## N_ad on Cp/Ir(111) with a Cp surface density of 1.9 nm⁻², 1.61 nm² cell
r2SCAN+rVV10//rev-vdW-DF2 results
remark: the same calculation in rev-vdW-DF2 missed its lab check on clean surfaces; the layer has a lower arrangement that the search missed
reaction energy of formation from gaseous NH3 and gaseous H2: 0.60 eV

## S_C defect near the polar-face SiO2/4H-SiC interface, 1.2 Å into the 4H-SiC from interface 1, the Si face, (0001), of 4H-SiC against SiO2, at a site bonded to 4 Si, Fermi level at the VBM of 4H-SiC, against orthorhombic S8 and graphite
HISS results
remark: one site in one model; not checked against measurements
defect formation energy E_f for q = +2: -2.26 eV
defect formation energy E_f for q = +1: 0.70 eV
defect formation energy E_f for q = 0: 3.69 eV

## SiI2N(CH3)2 on Si-terminated HfSi(210) (b < c < a setting)
optB88-vdW//rev-vdW-DF2 results
remark: the same calculation in rev-vdW-DF2 missed its lab check; some starts fell apart, so it may be short-lived
formation energy relative to CH4(g), NH3(g), SiH4(g), HI(g) and H2(g): -2.61 eV

## interstitial H near the interface of amorphous La2O3 on amorphous SiO2, 3.5 Å into the amorphous SiO2 from interface 2, bonded to 1 O at charge +1, bonded to 1 Si at charge -1, Fermi level at the VBM of amorphous La2O3, against H2 molecules
HISS results
remark: one site in one model; includes a wider rearrangement of the stack; not checked against measurements
defect formation energy E_f for q = +1: -3.00 eV

## CH3CHCH adsorbed on Al/Cu-terminated θ-CuAl2 (101) slab
r2SCAN+rVV10//rev-vdW-DF2 results
remark: the same calculation in rev-vdW-DF2 missed its lab check
reaction energy of formation from gaseous CH4 and gaseous H2: 2.60 eV

## O adatom on Si-terminated Mo3Si(110) at an Si precoverage of 17.7 nm⁻², 1.35 nm² cell
rev-vdW-DF2 results
remark: this method missed its lab check on clean surfaces; the search may have missed a lower arrangement of the layer
reaction energy of formation from gaseous H2O and gaseous H2: -1.50 eV
coverage-induced change in adsorption energy from the clean surface (positive if weaker): -0.83 eV

## Co/Si-terminated CoSi2(110) with adsorbed SiF2CH3
optB88-vdW//rev-vdW-DF2 results
remark: the same calculation in rev-vdW-DF2 missed its lab check
E_f (vs. CH4(g), SiH4(g), HF(g), H2(g)): -3.25 eV

## near-interfacial oxygen vacancy in the HfO2/Ge(001) system, 5.7 Å into the amorphous HfO2 from interface 1, the upper (001) face of Ge against HfO2, at a site bonded to 3 Hf, Fermi level at the VBM of Ge, against O2 molecules
DFT (r2SCAN) results
remark: one site in one model; a lower structure may be missing; not checked against measurements
defect formation energy E_f for q = +2: 2.38 eV